DFT results

DFT (PBEsol) gives Pb2MnWO6 (lead manganese tungstate) in C2/m (120° spin spiral) a largest on-site spin moment of 4.329 μB and a ΔE vs. the calculation with initially parallel spins of -27.65 meV per Mn atom.